DFT results

- near-interface oxygen vacancy in a-Al2O3/a-In3GaZn2O8, 5.1 Å into the amorphous Al2O3 from interface 2, total charge +2, reaction: H in the O vacancy + H on a nearby anion → the vacancy + H2: HSE06 hybrid DFT (remark: one path at one site in one model; the H2 is bound to the site; an end point may not be fully relaxed; not checked against measurements) ETS − EIS 1.01 eV, barrier height for the reverse reaction 0.07 eV, reaction energy 0.94 eV
- threefold-coordinated Si atom with one dangling bond and three C neighbours, near the interface between SiO2 and 4H-SiC(11-20), 0.8 Å into the 4H-SiC from interface 2, total charge 0, reaction: Si• + H2 → Si-H + H: HSE06 hybrid DFT (remark: one path at one site in one model; the H2 is bound to the site; this method missed its lab check) ETS − EIS 0.09 eV, barrier height for the reverse reaction 0.05 eV, reaction energy 0.04 eV
- regular network Si-O bond near the interface of a-SiO2 with an a-HfO2 overlayer, 1.3 Å into the amorphous SiO2 from interface 1, total charge 0, reaction: Si-O + H2O → Si-OH + H-O: RPBE (remark: one path at one site in one model; not checked against measurements) ETS − EIS 3.64 eV, barrier height for the reverse reaction 1.15 eV, reaction energy 2.49 eV
- a Si dangling bond (backed by three O) near the interface of SiO2 on Si0.75Ge0.25(110) strained to Si, 4.3 Å into the amorphous SiO2 from interface 2, total charge +1, reaction: Si-H + H on an anion → bare Si + H2: HSE06 hybrid DFT (remark: one path at one site in one model; this method missed its lab check) ETS − EIS 0.95 eV, barrier height for the reverse reaction 0.18 eV, reaction energy 0.76 eV